Simulation summary

When YBS3 (space group P21/c) (at 300 K) is calculated with DFT-r2SCAN, the median free path ℓ of the phonons that carry heat is 28 nm, the κ-weighted median phonon speed is 2.9 km s⁻¹ and the median relaxation time of heat-carrying phonons is 8.9 ps.
We ran r2SCAN+rVV10 on monoclinic IrSbS4 (space group C2/m, No. 12) (for T = 600 K) and found that its median free path ℓ of the phonons that carry heat is 41 nm, its κ-weighted median phonon speed is 3.1 km s⁻¹ and its median relaxation time of heat-carrying phonons is 12 ps.
We ran DFT-r2SCAN on tetragonal BeCN2 (space group I-42d, No. 122) (for T = 600 K) and found that its median free path ℓ of the phonons that carry heat is 14 nm, its κ-weighted median phonon speed is 4.3 km s⁻¹ and its median relaxation time of heat-carrying phonons is 3.0 ps.
When zinc metagermanate ilmenite (for T = 600 K) is calculated with DFT-r2SCAN, the median free path ℓ of the phonons that carry heat is 16 nm, the κ-weighted median phonon speed is 3.7 km s⁻¹ and the median relaxation time of heat-carrying phonons is 4.1 ps.
When rhombohedral TbH2Br (space group R-3m, No. 166) (for T = 600 K) is calculated with r2SCAN+rVV10, the median free path ℓ of the phonons that carry heat is 13 nm, the κ-weighted median phonon speed is 2.3 km s⁻¹ and the median relaxation time of heat-carrying phonons is 5.3 ps.
When rhombohedral MgAl2Se4 (space group R-3m, No. 166) (for T = 300 K) is calculated with r2SCAN+rVV10, the median free path ℓ of the phonons that carry heat is 42 nm, the κ-weighted median phonon speed is 2.2 km s⁻¹ and the median relaxation time of heat-carrying phonons is 16 ps.
We ran DFT-r2SCAN on cubic AuGaCr4S8 (space group F-43m, No. 216) (for T = 600 K) and found that its median free path ℓ of the phonons that carry heat is 7.7 nm, its κ-weighted median phonon speed is 2.4 km s⁻¹ and its median relaxation time of heat-carrying phonons is 3.3 ps.
When monoclinic AgCr3O8 (space group C2/m, No. 12) (for T = 600 K) is calculated with r2SCAN+U, the median free path ℓ of the phonons that carry heat is 1.9 nm, the κ-weighted median phonon speed is 2.3 km s⁻¹ and the median relaxation time of heat-carrying phonons is 1.0 ps.